Computed values

methyl-terminated amorphous SiO<sub>2</sub> with residual OH (2.8 Si-CH<sub>3</sub> and 1.4 OH per nm²), a model of SiOCH, reaction O-H* + Ru(tmm)(CO)3 → O-Ru(CO)3(tmm·H)* (Ru(tmm)(CO)3 = tricarbonyl(trimethylenemethane)ruthenium) at a full inhibitor layer of butyl(dimethylamino)dimethylsilane (bound by SiMe2(nBu)(NMe2) + H* → SiC6H15* + C2H7N; 0.7 per nm²), 10 Pa gas pressure, 1.45 nm² cell
functional: transition-state theory on r²SCAN+rVV10
remark: not checked against measurements; a higher saddle may lie on the way; an unconfirmed saddle; one patch of a glass that a learned potential made; the slab may have a lower form; with estimated vibrations
Arrhenius parameter E<sub>a</sub> for the rate constant from the adsorbed state at 250 °C: 1.60 eV
log10 of the pre-exponential factor for the reaction from the adsorbed state in s⁻¹ at 250 °C: 13.1
log10 of the forward rate constant from the adsorbed state (s⁻¹) at 250 °C: -2.3
log10(k_−1/s⁻¹) for the reverse step at 250 °C: 4.7
log10(r<sub>fwd</sub> / s⁻¹) per site at 250 °C, reverse reaction neglected: -10.6